[DFT-r2SCAN] Sr2Pd3PtAs4 (No. 115): absorption of a small sphere in water (400 to 700 nm) = 31 μm²/μm³, absorption of a small sphere in water (700 to 1350 nm) = 5.3 μm²/μm³
[DFT-r2SCAN] Ta2IrSi2 (No. 12), iridium-193 Mössbauer spectra: isomer shift against Ir metal (Ir) = 0.18 mm/s
[r2SCAN+U shifted to the HSE06 gap] Mn2CrTaO6 (No. 146): refractive index at long wavelengths = 2.17, electronic permittivity = 4.71, refractive index at 589 nm = 2.24, birefringence at long wavelengths = 0.014, birefringence at 589 nm = 0.012, Abbe number = 24
[DFT-HSE06] BP4S3Br3 (No. 11): calculated least direct gap = 3.53 eV, calculated band gap with spin-orbit coupling = 3.50 eV
[DFT-r2SCAN] Pd2In2Al (No. 164): unscreened plasma energy of free electrons = 5.90 eV, least unscreened plasma energy over polarisations = 5.14 eV, lowest plasmon = 12.96 eV, sunlight absorbed by an opaque piece = 41 %, daylight through a 10 nm film = 25 %, width of hyperbolic range = 0.00 eV
[DFT-r2SCAN] melilite-type Ba2ZnGe2OS6: electron density of states mass = 0.30 m_e, effective density of conduction states at 300 K = 4.2e+18 per cm³, distance to the next conduction band = 0.44 eV, hole mass = 3.1 m_e, hole density of states mass = 11 m_e, effective density of valence states at 300 K = 9e+20 per cm³
[DFT-HSE06] BaPb2Cl6 (P-31m): calculated least direct gap = 4.56 eV, calculated band gap with spin-orbit coupling = 3.93 eV, calculated least direct gap with spin-orbit coupling = 3.93 eV
[DFT-r2SCAN] YMg2Al9 (R-3m): plasma frequency = 5.93 eV, rms Fermi velocity = 7.60 ×10⁵ m/s, resistivity times mean free path = 11.5 ×10⁻¹⁶ Ω m², lowest plasma frequency = 5.83 eV, highest plasma frequency = 6.15 eV, resistivity times mean free path along best axis = 10.7 ×10⁻¹⁶ Ω m²